Simulation summary

Within HSE06, tetragonal Pt₂Ag₅ [I4/mmm] is found to have an E_f of 0.00 eV per atom.
tetragonal LaSr₅ [P4/mmm] was studied in WC, where its E_f equals 0.04 eV per atom.
Within HSE06, tetragonal HgBe₂CdTe₄ [I4̄2m] is found to have a lattice parameter along the a axis of 6.006 Å, a lattice constant c of 12.55 Å, a theoretical density of 6.171 g/cm³ and a nearest-neighbor distance averaged over all atoms of 2.571 Å.
Within HISS, MgNi2Te3 [P6322] is found to have a calculated band gap of 0.00 eV.